r2SCAN on HSE06 geometries run on gallium nitride GaN, N–Sc complex (Nᵢ–Sc(Ga)), charge 0, spin 1/2, about C1 symmetry, nucleus: N with 1 N at 1.34 Å, 1 Ga at 1.84 Å and 1 Sc at 2.01 Å, part of the defect and with the most spin finished: ¹⁴N NQCC = -4.10 MHz, integrated spin magnetization in the atom's Voronoi volume = 0.595 electrons
r2SCAN on HSE06 geometries run on β-N₄Si₃, Hf–C complex (Hf(Si)–C(Si)), charge +1, spin 1/2, about C1 symmetry, nucleus: N with 3 Si at 1.74 to 1.75 Å, 2.89 Å from the atom with the most spin finished: ¹⁴N NQCC = -1.87 MHz, integrated spin magnetization in the atom's Voronoi volume = 0.053 electrons
r2SCAN on HSE06 geometries run on aluminum nitride AlN, Ge–C complex (Ge(Al)–C(N)), charge +1, spin 1/2, about Cs symmetry, nucleus: N with 4 Al at 1.86 to 1.91 Å, 3.15 Å from the atom with the most spin, mean of 2 alike (remark: the sign means little, as η is near 1) finished: ¹⁴N NQCC = 0.18 MHz
r2SCAN on HSE06 geometries run on cubic BN, vanadium incorporated on the B sublattice, charge -1, spin 3/2, about C3v symmetry, nucleus: N with 3 B at 1.50 Å and 1 V at 1.85 Å, 1.85 Å from the atom with the most spin finished: ¹⁴N NQCC = -3.30 MHz, integrated spin magnetization in the atom's Voronoi volume = 0.049 electrons